Q: What does r2SCAN give for the (110) surface plane of B2 ScCo (film thickness 10.9 Å)?
A: The workfunction is 4.19 eV.

Q: What does vdW-DF2 give for the (11-20) surface plane of ordered MnCoSi0.5Ge0.5 [P-6m2, No. 187] (film thickness 4.0 Å)?
A: The workfunction is 4.87 eV.

Q: What does r2SCAN+SOC give for the (001) surface plane of Nb2B3 [Cmcm, No. 63] (film thickness 4.7 Å)?
A: The workfunction is 4.41 eV.

Q: What does r2SCAN give for the Cl_S defect (site 3 of 3) in a sheet of ordered ZrS1.75Se0.25 (1/21 substitution) (remark: doubtful)?
A: The workfunction is 5.07 eV.

Q: What does PBEsol give for the (001) surface of ZrTi4 [I4/m] (8.3 Å film)?
A: The workfunction is 4.03 eV.

Q: What does GAM give for the (10-10) surface plane of ZrCu3 [P63/mmc, No. 194] (film thickness 9.7 Å)?
A: The workfunction is 3.58 eV.

Q: What does LDA give for the (101) surface plane of TaPt [P4/mmm, No. 123] (film thickness 18.4 Å)?
A: The workfunction is 5.14 eV.

Task: estimate the rVV10 result for the Ge_Bi defect in a sheet of SnBiSbTe4 (1/4 substitution).
Answer: workfunction 5.21 eV

Task: estimate the HSE06 result for the (11-20) surface plane of NbMoRuC [P-6m2, No. 187] (film thickness 6.0 Å).
Answer: workfunction 4.02 eV

Task: estimate the r2SCAN result for the (001) surface of YIrGa [Pnma] (15.4 Å film).
Answer: workfunction 2.92 eV

Task: estimate the r2SCAN+SOC result for the (11-20) surface plane of TaMo3C2N2 [P-6m2, No. 187] (film thickness 5.8 Å).
Answer: workfunction 4.00 eV

Q: What does r2SCAN+SOC give for the (110) surface of La2RuPd [Fm-3m] (7.5 Å film)?
A: The workfunction is 3.16 eV.

Task: estimate the r2SCAN result for the (100) surface of SrMgTiPt2 [I-4m2] (8.5 Å film).
Answer: workfunction 3.30 eV

Q: What does LDA+SOC give for the (010) surface plane of UReB4 [Cmmm, No. 65] (film thickness 4.6 Å)?
A: The workfunction is 3.63 eV.

Q: What does HSE06 give for the (010) surface plane of HfIrAl2 [Cmcm, No. 63] (film thickness 14.3 Å)?
A: The workfunction is 3.57 eV.

Task: estimate the PBEsol result for the (110) surface of Au3Cu2Ge [P4/mmm] (6.6 Å film).
Answer: workfunction 4.98 eV